Simulation summary

At the a study of an altermagnet's splitting in HSE06 (with r2SCAN+U's k-mesh correction) level, perovskite NdCrO3 (remark: from a coarse k-mesh) shows an average altermagnetic splitting ⟨ΔE⟩ from HSE06 of 0.018 eV.
At the a study of an altermagnet's splitting in HSE06 (with r2SCAN+U+rVV10's k-mesh correction) level, CoBrCl (space group I212121, #24) (remark: from a coarse k-mesh) shows an average altermagnetic splitting ⟨ΔE⟩ from HSE06 of 0.071 eV.
At the a study of an altermagnet's splitting in HSE06 (with r2SCAN's k-mesh correction) level, CuFeVS4 (space group P-42c, #112) (remark: from a coarse k-mesh) shows an average altermagnetic splitting ⟨ΔE⟩ from HSE06 of 0.102 eV.
At the a test of r2SCAN+U's magnetic order (no splitting calculated) level, NaMnCrF6 (space group P42nm, #102) shows an average altermagnetic splitting ⟨ΔE⟩ from HSE06 of 0.000 eV.
According to a test of r2SCAN+U+rVV10's magnetic order (no splitting calculated), alpha-CoI2 (space group P-3m1, #164) has an average altermagnetic splitting ⟨ΔE⟩ from HSE06 of 0.000 eV.
According to a test of r2SCAN's magnetic order (no splitting calculated), tetragonal K2IrBr6 has an average altermagnetic splitting ⟨ΔE⟩ from HSE06 of 0.000 eV.
According to a test of r2SCAN+U's magnetic order (no splitting calculated), CaCrO(AsO4) (space group C2/c, #15) has an average altermagnetic splitting ⟨ΔE⟩ from HSE06 of 0.000 eV.
According to a test of r2SCAN's magnetic order (no splitting calculated), LiMnVO4 (space group Cmcm, #63) has an average altermagnetic splitting ⟨ΔE⟩ from HSE06 of 0.000 eV.
At the a study of an altermagnet's splitting in HSE06 (with r2SCAN's k-mesh correction) level, NaLu2RuO6 (space group P21/c, #14) (remark: from a coarse k-mesh) shows an average altermagnetic splitting ⟨ΔE⟩ from HSE06 of 0.035 eV.
At the a test of r2SCAN's magnetic order (no splitting calculated) level, KMnH3 (space group Pm-3m, #221) shows an average altermagnetic splitting ⟨ΔE⟩ from HSE06 of 0.000 eV.
According to a study of an altermagnet's splitting in HSE06 (with r2SCAN+U+rVV10's k-mesh correction), FeBr2Cl (space group C2/c, #15) has an average altermagnetic splitting ⟨ΔE⟩ from HSE06 of 0.063 eV.
At the a test of r2SCAN+U's magnetic order (no splitting calculated) level, MgV2O4 (space group I41/a, #88) shows an average altermagnetic splitting ⟨ΔE⟩ from HSE06 of 0.000 eV.
According to a study of an altermagnet's splitting in HSE06 (with r2SCAN's k-mesh correction), K4MgCr2F11 (space group C2/c) (remark: from a coarse k-mesh) has an average altermagnetic splitting ⟨ΔE⟩ from HSE06 of 0.098 eV.
According to a study of an altermagnet's splitting in HSE06 (with r2SCAN+rVV10's k-mesh correction), NaVCl3 (space group Pnma, #62) (remark: from a coarse k-mesh) has an average altermagnetic splitting ⟨ΔE⟩ from HSE06 of 0.004 eV.
According to a test of r2SCAN+U's magnetic order (no splitting calculated), MnAsO4 (space group P21/c, #14) has an average altermagnetic splitting ⟨ΔE⟩ from HSE06 of 0.000 eV.
According to a test of r2SCAN's magnetic order (no splitting calculated), Dy2CoMnO6 (space group P21/m, #11) has an average altermagnetic splitting ⟨ΔE⟩ from HSE06 of 0.000 eV.